DFT results

SevenNet-l3i5 (machine-learned potential) predicts that Au$_{3}$Ag$_{4}$In$_{2}$ (#12) has a formation enthalpy of -0.1 eV/atom. MACE-MPA-0 (machine-learned potential) gives Rh$_{4}$NiCu$_{5}$ (#156) a formation enthalpy of 0.1 eV/atom. SevenNet-0 (machine-learned potential) predicts that Hf$_{2}$CAs (#194) has a formation enthalpy of -1.0 eV/atom. DFT (LDA) gives Ba$_{2}$YLuAu$_{2}$Te$_{6}$ (#12) (remark: doubtful: it includes the strain energy of another functional's geometry) a formation enthalpy of -1.2 eV/atom. hybrid DFT (HSE06) gives Co$_{2}$NiPd$_{2}$Al$_{5}$ (#2) (remark: doubtful: it includes the strain energy of another functional's geometry) a formation enthalpy of -0.6 eV/atom. HSE06+D3(BJ) gives W$_{2}$MoS$_{6}$ (#187) (remark: doubtful: it includes the strain energy of another functional's geometry) a formation enthalpy of -1.0 eV/atom. DFT (PBEsol) gives Ru$_{3}$Co$_{4}$Ga (#123) a formation enthalpy of 0.1 eV/atom. SevenNet-l3i5 (machine-learned potential) predicts that Mo$_{3}$PtS$_{4}$Te$_{4}$ (#10) (remark: doubtful: it includes the strain energy of another functional's geometry) has a formation enthalpy of -0.3 eV/atom. r2SCAN+SOC gives ZrMoSi$_{2}$C$_{4}$ (#156) a formation enthalpy of 0.1 eV/atom. DFT (PBEsol) gives Pd$_{2}$AgSn (#123) a formation enthalpy of -0.4 eV/atom. DFT (PBEsol) gives TlGaF$_{6}$ (#148) a formation enthalpy of -2.2 eV/atom. BEEF-vdW gives Ni$_{7}$Li$_{3}$ (#12) a formation enthalpy of 0.0 eV/atom.